At the DFT-PBEsol level, CdSnZn2Te4 (I-4) shows a lowest optical phonon frequency at Γ (imaginary shown as negative) of 25.06 cm⁻¹, a ⟨ε_∞⟩ of 10.74 and a polarization-averaged long-wavelength refractive index of 3.277.
According to DFT-PBEsol, RbMg4P2As (P4/mmm) has a bulk modulus B_0 of 29 GPa.
At the DFT-r2SCAN level, hexagonal WC (P-6m2) shows a lattice constant a of 2.912 Å, a unit-cell parameter c of 2.836 Å, a D_calc of 15.62 g/cm³, an average nearest-neighbor distance of 2.199 Å, a shortest C–neighbor distance in the first coordination shell of 2.199 Å and a longest C bond length in the first coordination shell of 2.199 Å. Experiment gives it a = 2.9, c = 2.828 Å (WC type) and a density of 15630 kg/m³ (298 K).
According to DFT-r2SCAN, KSnBr3 (R3c) has a volume of 38.7 Å³/atom.
At the DFT-r2SCAN level, AuCu3Li4 (P4/mmm) shows a lowest optical phonon frequency at Γ (imaginary shown as negative) of 73.26 cm⁻¹.
According to DFT (LDA), ZrPt3B (Pm-3m) has a formation energy from the elements of -0.44 eV atom⁻¹.
At the PET-OMat-S (machine-learned potential) level, CoIr3Sb4Te4 (R3) (+2.4% biaxial strain in the (0001) plane) (remark: without LO-TO splitting) shows a highest Γ-point phonon frequency of 206 cm⁻¹.
According to rVV10, MnSnTaS6 (P3m1) has a lowest optical phonon frequency at Γ (imaginary shown as negative) of 22.63 cm⁻¹.
According to DFT-HSE06, Nb3V2Cr (P2/m) has a calculated energy gap of 0.00 eV.
At the DFT-r2SCAN level, Ti2BiSb3 (Fmm2) shows a volume of 22.3 Å³/atom.
At the DFT-r2SCAN level, RhPtAl2 (Fm-3m) shows a density of states within about 0.2 eV of the Fermi energy of 0.606 states/eV per atom, a mean Fermi velocity ⟨v_F⟩ of 5.135 10⁵ m/s, a Drude ħω_p (rms average over x, y and z) of 6.658 eV, an orientation-averaged ρλ product of 7.713 10⁻¹⁶ Ω m² and a structural energy difference relative to the I4/mmm form of 28.52 meV per atom.
At the DFT-PBEsol level, CsRb2KI4 (Cmmm) shows a volume of 48.8 Å³/atom.